DFT results

| crystal | space group | case | functional | remark | result |
|---|---|---|---|---|---|
| NiAl thermal ALD (Ni(iPr-dad)2 → AlCl₃ → H₂) on Al/Ni-terminated NiAl(110) | - | doses: 10 Pa for 2 s then 100 Pa for 10 s then 100 Pa for 10 s, with 5 s purges, iPr-dad: 1,4-diisopropyl-1,4-diazabutadiene | a mean-field microkinetic model on rev-vdW-DF2 (worse than guessing on published processes) | this model missed its lab check; the model has no sink for the precursor's carbon, so any that stays limits growth; self-limited growth, off the film's composition | net Al growth per cycle (400 °C) 0.18 atoms/nm²; net Ni growth per cycle (400 °C) 0.54 atoms/nm² |
| Mo(C$_2$H$_5$)I$_3$ adsorbed on the Mo (110) facet | - | - | rev-vdW-DF2 | this method missed its lab check; some starts fell apart, so it may be short-lived | formation energy (against Mo(s), CH4(g), HI(g) and H2(g)) -5.45 eV |
| P on the Sc sublattice at the Σ5 (310)[001] symmetric tilt GB of Cu3Au-type Al$_3$Sc | - | areal solute density 1/1.06 nm⁻² | GGA-PBEsol | not checked against measurements | Rice-Wang change in the work of separation per solute atom (negative if embrittling) (solute at its most stable site on either fracture surface) -0.80 eV |
| solid Ga(C3H9As)Br3 (C3H9As has SMILES C[As](C)C) | - | molecular crystal, space group P21/m, 2 formula units per primitive cell | r²SCAN+rVV10//rev-vdW-DF2 | the same calculation in rev-vdW-DF2 missed its lab check on differences between like compounds; melting and decomposition are ignored | log10 of the vapor pressure in Pa (25 °C) -3.6; log10 of the vapor pressure in Pa (100 °C) 0.3; log10 of the vapor pressure in Pa (150 °C) 2.1; log10 of the vapor pressure in Pa (200 °C) 3.5; sublimation temperature at a vapor pressure of 1 Torr 423 K |
| SiO2 on Si(001) (model 3) | - | O atom (bonded to 2 Si at 1.63 to 1.64 Å with an angle of 131°; 3.5 Å from the defect's centre; 1.7 Å into the Si from the interface) at a Si dangling bond (backed by three Si, a model of the Pb1 centre) (charge -1; 0.7 Å into the Si from the interface) in a stack | r²SCAN ΔSCF on HSE06 geometries | atoms' shifts narrowly missed their lab check; one small model of the interface; includes this model's interface dipole | core-level O 1s binding-energy shift (relative to the mean line inside the amorphous SiO2 without the defect) -2.28 eV |
| breakdown of Rh(PF$_3$)$_4$ already adsorbed on Al/Rh-terminated RhAl(110) into Rh(PF$_3$)$_3$* and PF$_3$* | - | - | r²SCAN+rVV10//rev-vdW-DF2 | the same calculation in rev-vdW-DF2 missed its lab check; the saddle has no imaginary mode on a rigid slab; the top lies below the separated reactants or products | activation barrier from the adsorbed reactant -0.01 eV |
| dissociative electron ionisation of an isolated ScCl$_3$(PH$_3$) molecule into ScCl$_2$(PH$_3$)⁺, atomic chlorine and 2 outgoing electrons | - | - | CCSD(T)//ωB97X-D3(BJ) | not checked against measurements | thermochemical threshold energy at 0 K 11.62 eV |
| Si–N bond cleavage by H$_3$PO$_4$ at Si(OH)$_2$-NH in the Si(OH)$_2$NH(SiH$_2$NH) ring (silicon nitride cluster model) in aqueous solution | - | 3 added explicit waters, c(etchant) = 1 mol/L, along the associative path | LC-ωPBE-D3(BJ)/SMD//B3LYP-D4 | this method missed its lab check | Gibbs energy of the reactant complex relative to the separated reactants (25 °C) 1.9 kJ/mol; Gibbs energy of the intermediate relative to the separated reactants (adduct, 25 °C) -53.9 kJ/mol; Gibbs energy of the second transition state relative to the separated reactants (Si-N breaks, 25 °C) -49.1 kJ/mol; Gibbs energy of the product complex relative to the separated reactants (25 °C) -119.8 kJ/mol |
| amorphous InGaZnO$_4$ with a low mass density of 5.53 g cm⁻³ | - | O atom (bonded to 1 In and 3 Zn; 3.33 Å from the defect) at an O vacancy (charge 0; the missing O was bonded to 1 Ga and 2 Zn; nearest metals Zn at 1.7 Å, Ga at 1.9 Å, Zn at 2.5 Å, Zn at 3.3 Å and Ga at 3.8 Å) | r2SCAN meta-GGA | such values missed their lab check; a learned potential made the glass; it may ionize in a larger cell | quadrupole coupling C_Q of ¹⁷O 1.97 MHz; field-gradient asymmetry η 0.39 |
| ruthenium aluminide (RuAl) | Pm$\bar{3}$m | substrate-free layer, 1.05 nm thick, parallel to the (110) plane, 5 layers of atoms, upper face decorated with ordered chlorine adatoms (7.9 nm⁻²), J ∥ [1$\bar{1}$0], T = 300 K | RPBE on rescaled r²SCAN geometries | not checked against measurements; functionals differ widely on its moments; the adsorbed atoms are so close that they probably repel and overlap | ballistic conductance per width 10.4 G₀/nm; ballistic conductance per cross-sectional area 0.758 ×10¹⁵ S/m²; ratio to the bulk's ballistic conductance per area 0.571; ratio to the bulk's conductivity (at the same constant relaxation time) 0.316; ratio to the clean film's ballistic conductance (along the same crystal direction) 0.836 |
| titanium aluminide (TiAl) | P4/mmm | substrate-free layer, 0.46 nm thick, parallel to the (111) plane, 2-atomic-layer film at 300 K, current flow parallel to [11$\bar{2}$], indexed in the four-atom cell setting | r2SCAN meta-GGA | not checked against measurements; a lower magnetic state may have been missed; magnetic here, unlike the bulk, perhaps spuriously | ballistic conductance per width 4.49 G₀/nm; ballistic conductance per cross-sectional area 0.753 ×10¹⁵ S/m²; ratio to the bulk's ballistic conductance per area 0.946; ratio to the bulk's conductivity (at the same constant relaxation time) 0.923; share of the ballistic conductance in the majority spin channel 54 % |
| amorphous SiO$_2$ surface with an OH density of 4.1 nm⁻² | - | inhibitor layer of (dimethylamino)trimethylsilane (bound by SiMe3(NMe2) + H* → SiC3H9* + C2H7N), 1.45 nm² periodic slab model | optB88-vdW//r²SCAN+rVV10 | r2SCAN+rVV10 missed its lab check on layers' densities and losses; one patch of a glass that a learned potential made; the slab has a lower form | saturation coverage (until sites run out or further molecules gain over 0.5 eV less than the first) 2.8 molecules per nm² |
| amorphous mixed oxide of indium, gallium and zinc in the atomic proportions 3:1:2 | - | O atom (bonded to 3 In at 2.13 to 2.18 Å), defect-free, melt-quenched sample 2 | LAK on r²SCAN geometries | such values missed their lab check; a learned potential made the glass | quadrupole coupling C_Q of ¹⁷O 5.49 MHz |
| restructured pre-fluorinated m-HfO$_2$($\bar{1}$11) carrying F, after O-to-F exchange of 4.6 O nm⁻² at 2 F per O removed | - | reaction O(surface) + F2(g) → 2 F(surface) + 1/2 O2(g), in-plane supercell area: 1.31 nm2 | HSE06//r²SCAN+rVV10 | not checked against measurements; a rebuilt layer, which a real surface needn't reach | mean reaction energy (from zero up to this coverage) -4.41 eV |
| gas-phase reaction MoOF4 + B(OH)(OSiH3)2 → Mo(OB(OSiH3)2)(OH)F4 | - | second reactant: a molecular model of boron's hydroxyl; surface modeled: silica | ωB97X-D3(BJ) | - | Hirshfeld charge on the Mo in the first reactant 1.13 e; H-O distance (reacting bond in the second reactant) 0.96 Å; H-O Mayer bond order (reacting bond in the second reactant) 0.91 |
| wurtzite GaN with 8.33% La on the cation sublattice | - | (0001) film, -3% epitaxial strain, one Ga$_{44}$La$_4$N$_{48}$ SQS supercell, single-domain state | GGA-PBEsol | the same calculation in r2SCAN+rVV10 missed its lab check | piezoelectric constant d33,f of a clamped film (along its normal) 1.44 pm/V |